Computed values

An oxygen interstitial defect (O_i) in V8C7 [No. 212] was studied in r2SCAN, where its binding energy of one added O atom equals 2.51 eV, its volume that one added O atom takes up equals 1.4 Å³ and its change of the cell's net moment with one O atom added equals 0.00 μB.